Computed values

We ran ωB97X-D3(BJ) on the transition state of the gas-phase reaction MoCp2 + C6H5OH → MoH(OC6H5)Cp2 (singlet path; second reactant: a molecular model of a phenolic hydroxyl; surface modeled: an oxidised carbon mask, or a resist) and found that its length of the breaking H–O bond is 1.27 Å, its Mayer bond order of the breaking H–O bond is 0.39, its length of the forming Mo–H bond is 1.78 Å, its Mayer bond order between the bond-forming Mo and H atoms is 0.47, its length of the forming Mo–O bond is 2.26 Å and its Mayer bond order between the bond-forming Mo and O atoms is 0.28.

When the product complex of the gas-phase protolysis Ir(acac)(CO)2 + (CH3)3CNH2 → Ir((CH3)3CNH)(CO)2 + Hacac (singlet; Hacac: acetylacetone (enol), acac: acetylacetonate) is calculated with ωB97X-D3(BJ), the H–O distance (bond formed in the reaction) is 1.02 Å and the Mayer bond order for the hydrogen–oxygen bond established in the course of the reaction is 0.70.

We ran ωB97X-D3(BJ) on the reactant complex of the gas-phase protolysis Cu(hfac)(vtms) + CH3OH → Cu(CH3O)(vtms) + Hhfac (singlet; Hhfac: hexafluoroacetylacetone (enol), hfac: hexafluoroacetylacetonate, vtms: vinyltrimethylsilane, SiC5H12) and found that its H–O distance (bond formed in the reaction) is 2.67 Å and its Mayer bond order for the hydrogen–oxygen bond established in the course of the reaction is 0.00.